orthorhombic SnHfO₄ (Pmmm, orthorhombic) | r2SCAN0 | calculated band gap 5.0 eV
hexagonal In₃PdCu₂Y₃ (P6̄2m, hexagonal) | HSE | calculated band gap 0.0 eV
WSi (P213) | HSE | calculated band gap 0.0 eV
Sn2F3Br (Cmcm) | r2SCANh | calculated band gap 3.4 eV